Calculated properties

| Compound | Symmetry | Functional | Result |
|---|---|---|---|
| CaMg$_{4}$Ag$_{2}$ | P4$_{2}$/mnm, no. 136 | r²SCAN | C11 57.4 GPa; C12 38.8 GPa; C13 38.1 GPa; C33 73.5 GPa; C44 31.2 GPa; C66 26.5 GPa |
| Fr2Rb2OAt2 | I4/mmm | r2SCAN+rVV10 | cell volume per atom 44.8 A^3/atom |